{"compound": "gas-phase dissociative electron attachment e⁻ + Ir(Me-amd)(CO) → Ir(Me-amd)⁻ (rearranged) + CO", "system": "Me-amd: N,N'-dimethylacetamidinato", "method": "PBE0-D3(BJ)//ωB97X-D3(BJ)", "remark": "not checked against measurements; includes a large, rough spin-orbit shift", "thermochemical threshold at 0 K [eV]": 2.62}